Within the Boltzmann equation for a metal (r²SCAN, scaled by Ziman's formula, with PBEsol's spin-orbit correction), Ge3Te4 (R-3m) (spin-orbit: if heavy) is found to have a r2SCAN Ziman electron-phonon resistivity at 77 K, SOC-corrected where applicable of 16.85 uOhm cm.

Within the Boltzmann equation for a metal (r²SCAN, scaled by Ziman's formula, with PBEsol's spin-orbit correction), Ga$_{2}$MoNbHf (Cmmm) (spin-orbit: if heavy) is found to have a r2SCAN Ziman electron-phonon resistivity at 77 K, SOC-corrected where applicable of 2.88 uOhm cm.

Within the Boltzmann equation for a metal (r²SCAN, scaled by Ziman's formula, with PBEsol's spin-orbit correction), Bi$_{2}$La$_{3}$Te$_{3}$ (I4/mmm) is found to have a r2SCAN Ziman electron-phonon resistivity at 77 K, SOC-corrected where applicable of 5.93 uOhm cm.

Within the Boltzmann equation for a metal (r²SCAN, scaled by Ziman's formula, with PBEsol's spin-orbit correction), Hf$_{3}$C$_{2}$N (Immm) (spin-orbit: if heavy) is found to have a r2SCAN Ziman electron-phonon resistivity at 77 K, SOC-corrected where applicable of 1.08 uOhm cm.

Within the Boltzmann equation for a metal (r²SCAN, scaled by Ziman's formula, with PBEsol's spin-orbit correction), Sc$_{3}$Sb$_{2}$Te (Immm) is found to have a r2SCAN Ziman electron-phonon resistivity at 77 K, SOC-corrected where applicable of 2.94 uOhm cm.

Within the Boltzmann equation for a metal (r²SCAN, scaled by Ziman's formula, with PBEsol's spin-orbit correction), ZrTaB4 (P6/mmm) (spin-orbit: if heavy) is found to have a r2SCAN Ziman electron-phonon resistivity at 77 K, SOC-corrected where applicable of 0.56 uOhm cm.

Re$_{2}$VTa$_{2}$ (Cmcm) was studied in the Boltzmann equation for a metal (r²SCAN, scaled by Ziman's formula, with PBEsol's spin-orbit correction), where its r2SCAN Ziman electron-phonon resistivity at 77 K, SOC-corrected where applicable equals 0.67 uOhm cm.

Within the Boltzmann equation for a metal (r²SCAN, scaled by Ziman's formula, with PBEsol's spin-orbit correction), Pd$_{2}$RhTh (P4/mmm) (spin-orbit: if heavy) is found to have a r2SCAN Ziman electron-phonon resistivity at 77 K, SOC-corrected where applicable of 2.50 uOhm cm.

Within the Boltzmann equation for a metal (r²SCAN, scaled by Ziman's formula, with PBEsol's spin-orbit correction), InSb-IV (Cmcm) is found to have a r2SCAN Ziman electron-phonon resistivity at 77 K, SOC-corrected where applicable of 6.52 uOhm cm.

TaB (Cmcm) (spin-orbit: if heavy) was studied in the Boltzmann equation for a metal (r²SCAN, scaled by Ziman's formula, with PBEsol's spin-orbit correction), where its r2SCAN Ziman electron-phonon resistivity at 77 K, SOC-corrected where applicable equals 1.11 uOhm cm.

WVC (P2$_{1}$2$_{1}$2) (spin-orbit: if heavy) was studied in the Boltzmann equation for a metal (r²SCAN, scaled by Ziman's formula, with PBEsol's spin-orbit correction), where its r2SCAN Ziman electron-phonon resistivity at 77 K, SOC-corrected where applicable equals 4.20 uOhm cm.

ZrSiTe (P4/nmm) (spin-orbit: if heavy) was studied in the Boltzmann equation for a metal (r²SCAN, scaled by Ziman's formula, with PBEsol's spin-orbit correction), where its r2SCAN Ziman electron-phonon resistivity at 77 K, SOC-corrected where applicable equals 2.74 uOhm cm.

PtLi$_{2}$Si (F-43m) (spin-orbit: if heavy) was studied in the Boltzmann equation for a metal (r²SCAN, scaled by Ziman's formula, with PBEsol's spin-orbit correction), where its r2SCAN Ziman electron-phonon resistivity at 77 K, SOC-corrected where applicable equals 1.66 uOhm cm.

Within the Boltzmann equation for a metal (r²SCAN, scaled by Ziman's formula, with PBEsol's spin-orbit correction), Tc$_{2}$TiSb (Fm-3m) (spin-orbit: if heavy) is found to have a r2SCAN Ziman electron-phonon resistivity at 77 K, SOC-corrected where applicable of 1.48 uOhm cm.

Within the Boltzmann equation for a metal (r²SCAN, scaled by Ziman's formula, with PBEsol's spin-orbit correction), Zr$_{3}$Hf$_{2}$B$_{10}$ (P6/mmm) (spin-orbit: if heavy) is found to have a r2SCAN Ziman electron-phonon resistivity at 77 K, SOC-corrected where applicable of 0.33 uOhm cm.

Within the Boltzmann equation for a metal (r²SCAN, scaled by Ziman's formula, with PBEsol's spin-orbit correction), TiSiTe (P-3m1) is found to have a r2SCAN Ziman electron-phonon resistivity at 77 K, SOC-corrected where applicable of 15.48 uOhm cm.

Within the Boltzmann equation for a metal (r²SCAN, scaled by Ziman's formula, with PBEsol's spin-orbit correction), HfLuN$_{2}$ (R-3m) (spin-orbit: if heavy) is found to have a r2SCAN Ziman electron-phonon resistivity at 77 K, SOC-corrected where applicable of 1.14 uOhm cm.

Within the Boltzmann equation for a metal (r²SCAN, scaled by Ziman's formula, with PBEsol's spin-orbit correction), Al$_{6}$ZrHf (I4/mmm) (spin-orbit: if heavy) is found to have a r2SCAN Ziman electron-phonon resistivity at 77 K, SOC-corrected where applicable of 1.41 uOhm cm.

MoRe2B (Cmcm) (spin-orbit: if heavy) was studied in the Boltzmann equation for a metal (r²SCAN, scaled by Ziman's formula, with PBEsol's spin-orbit correction), where its r2SCAN Ziman electron-phonon resistivity at 77 K, SOC-corrected where applicable equals 5.39 uOhm cm.

Within the Boltzmann equation for a metal (r²SCAN, scaled by Ziman's formula, with PBEsol's spin-orbit correction), NaCl-type ThN (spin-orbit: if heavy) is found to have a r2SCAN Ziman electron-phonon resistivity at 77 K, SOC-corrected where applicable of 2.69 uOhm cm.

Within the Boltzmann equation for a metal (r²SCAN, scaled by Ziman's formula, with PBEsol's spin-orbit correction), Hf$_{2}$CN (R-3m) (spin-orbit: if heavy) is found to have a r2SCAN Ziman electron-phonon resistivity at 77 K, SOC-corrected where applicable of 1.11 uOhm cm.

Within the Boltzmann equation for a metal (r²SCAN, scaled by Ziman's formula, with PBEsol's spin-orbit correction), Sc$_{4}$CsSbS$_{4}$ (P-6m2) (spin-orbit: if heavy) is found to have a r2SCAN Ziman electron-phonon resistivity at 77 K, SOC-corrected where applicable of 7.99 uOhm cm.

Within the Boltzmann equation for a metal (r²SCAN, scaled by Ziman's formula, with PBEsol's spin-orbit correction), Sc$_{2}$TeS (P6$_{3}$/mmc) (spin-orbit: if heavy) is found to have a r2SCAN Ziman electron-phonon resistivity at 77 K, SOC-corrected where applicable of 4.94 uOhm cm.

PtPdMg$_{4}$ (I422) (spin-orbit: if heavy) was studied in the Boltzmann equation for a metal (r²SCAN, scaled by Ziman's formula, with PBEsol's spin-orbit correction), where its r2SCAN Ziman electron-phonon resistivity at 77 K, SOC-corrected where applicable equals 2.03 uOhm cm.

Within the Boltzmann equation for a metal (r²SCAN, scaled by Ziman's formula, with PBEsol's spin-orbit correction), Pt$_{5}$Te$_{6}$ (R-3m) (spin-orbit: if heavy) is found to have a r2SCAN Ziman electron-phonon resistivity at 77 K, SOC-corrected where applicable of 5.29 uOhm cm.

Within the Boltzmann equation for a metal (r²SCAN, scaled by Ziman's formula, with PBEsol's spin-orbit correction), GaZn$_{2}$Pt$_{3}$ (P4/mmm) (spin-orbit: if heavy) is found to have a r2SCAN Ziman electron-phonon resistivity at 77 K, SOC-corrected where applicable of 1.41 uOhm cm.

Mg2HfZr2 (I4/mmm) was studied in the Boltzmann equation for a metal (r²SCAN, scaled by Ziman's formula, with PBEsol's spin-orbit correction), where its r2SCAN Ziman electron-phonon resistivity at 77 K, SOC-corrected where applicable equals 4.99 uOhm cm.

Within the Boltzmann equation for a metal (r²SCAN, scaled by Ziman's formula, with PBEsol's spin-orbit correction), Pt$_{7}$Te$_{2}$Se$_{6}$ (P-3m1) (spin-orbit: if heavy) is found to have a r2SCAN Ziman electron-phonon resistivity at 77 K, SOC-corrected where applicable of 6.13 uOhm cm.

Within the Boltzmann equation for a metal (r²SCAN, scaled by Ziman's formula, with PBEsol's spin-orbit correction), SnHf$_{2}$B (P6$_{3}$/mmc) (spin-orbit: if heavy) is found to have a r2SCAN Ziman electron-phonon resistivity at 77 K, SOC-corrected where applicable of 2.74 uOhm cm.

Within the Boltzmann equation for a metal (r²SCAN, scaled by Ziman's formula, with PBEsol's spin-orbit correction), PtCu6Au (Fm-3m) (spin-orbit: if heavy) is found to have a r2SCAN Ziman electron-phonon resistivity at 77 K, SOC-corrected where applicable of 0.52 uOhm cm.

Ta3W4B2 (Cmmm) (spin-orbit: if heavy) was studied in the Boltzmann equation for a metal (r²SCAN, scaled by Ziman's formula, with PBEsol's spin-orbit correction), where its r2SCAN Ziman electron-phonon resistivity at 77 K, SOC-corrected where applicable equals 1.71 uOhm cm.

Within the Boltzmann equation for a metal (r²SCAN, scaled by Ziman's formula, with PBEsol's spin-orbit correction), In$_{8}$Au$_{5}$Rb$_{2}$ (P-3m1) (spin-orbit: if heavy) is found to have a r2SCAN Ziman electron-phonon resistivity at 77 K, SOC-corrected where applicable of 7.04 uOhm cm.